Computed values

crystal; space group; case; functional; remark; result
(100)-oriented orthorhombic HfO2 on amorphous Al2O3; -; "Al atom (bonded to 5 O at 1.80 to 1.92 Å; 0.8 Å into the amorphous Al2O3 from the interface) in a stack"; r2SCAN ΔSCF on HSE06 geometries; "atoms' shifts narrowly missed their lab check; one small model of the interface; the frozen core made Al's shifts 12% off in test molecules"; Al 2p core-level shift with respect to the mean binding energy in the a-Al2O3 interior -0.09 eV
alpha-Al2O3; R-3c; interstitial H next to interstitial H, charge +2, atom: Al with 6 O at 1.81 to 2.21 Å, 4.0 Å from the defect; HSE06 ΔSCF on r2SCAN geometries; such values missed their lab check, which had only other elements; change in aluminum 2p binding energy from its perfect-crystal value 0.83 eV
non-crystalline Al2O3 layer over a non-crystalline SiO2 underlayer; -; "Al atom (bonded to 4 O at 1.70 to 1.85 Å; 2.9 Å from the defect's centre; 3.1 Å into the amorphous Al2O3 from the interface) at an O vacancy with added H (charge +3; 1.9 Å into the amorphous Al2O3 from the interface) in a stack"; r2SCAN ΔSCF on HSE06 geometries; "atoms' shifts narrowly missed their lab check; one small model of the interface; includes a wider rearrangement of the stack; atoms move off their sites; the passivant doesn't stay bonded at the defect; the frozen core made Al's shifts 12% off in test molecules"; Al 2p binding energy shift relative to the average inside the defect-free amorphous Al2O3 0.90 eV
Al2O3 on cation-terminated In0.5Ga0.5As(001); -; "Al atom (bonded to 5 O at 1.74 to 2.13 Å; 3.5 Å from the defect's centre; 5.2 Å into the amorphous Al2O3 from the interface) at an O vacancy (charge +2; 5.8 Å into the amorphous Al2O3 from the interface) in a stack"; HSE06 ΔSCF; "atoms' shifts narrowly missed their lab check; one small model of the interface; the alloy is an ordered stand-in; atoms move off their sites; the frozen core made Al's shifts 12% off in test molecules"; change in the same atom's Al 2p binding energy on introducing the defect 0.77 eV
wurtzite aluminium nitride; P63mc, no. 186; oxygen substitutional on nitrogen (O_N), charge -1, atom: Al with 1 O at 1.74 Å and 3 N at 1.87 to 1.89 Å, 1.7 Å from the defect; HSE06 ΔSCF on r2SCAN geometries; such values missed their lab check, which had only other elements; change in aluminum 2p binding energy from its perfect-crystal value -0.39 eV